With r2SCAN, we obtain for Ga₃CuPd₁₂ in P4/mmm, tetragonal an unscreened Drude plasma energy of 3.70 eV, a minimum principal-axis bare plasma energy ħω_p,min of 3.45 eV, a negative of the ratio of the real to the imaginary part of the permittivity at 633 nm of 0.38, a solar absorptance α_s (opaque) of 34 %, a light transmittance τ_v of a 10 nm layer of 22 % and a spectral extent of optical hyperbolicity of 0.00 eV.
With r2SCAN, we obtain for Fe₄ZrGe₂ in Pnnm, orthorhombic a magnitude of the Ge quadrupole coupling constant of 9.52 MHz and a highest nuclear quadrupole resonance frequency of germanium of 1.52 MHz.
With r2SCAN, we obtain for the 99Ru Mössbauer spectrum of Y2Mn3RuGe4 in P-4m2 a Ru isomer shift relative to Ru metal of -0.43 mm/s, an electric quadrupole interaction parameter eQV_zz for ruthenium of 0.00 mm/s, a ruthenium electric field gradient (V_zz) of 0.057 ×10²¹ V/m² and a ruthenium electric field gradient (EFG) asymmetry parameter of 0.00.
Calculations on MnFeAl in I4mm with r2SCAN yield a shortest Fe–Al distance of 2.55 Å and a shortest Mn–Fe distance of 2.57 Å.
Calculations on Am₂ZnRaS₅ in I4/mcm, tetragonal with r2SCAN yield a volume of 23 Å3/atom.
With r2SCAN, we obtain for TiWMn2 in P4/mmm a formation energy from the elements of -0.1 eV per atom.
With r2SCAN, we obtain for Zn₁₁CuMg in C2/m, monoclinic a spectral extent of optical hyperbolicity of 0.00 eV and a mean interband ε″ (800–2500 nm) of 72.
With r2SCAN, we obtain for Sc3MgO in Pmmm a calculated E_g of 0.0 eV.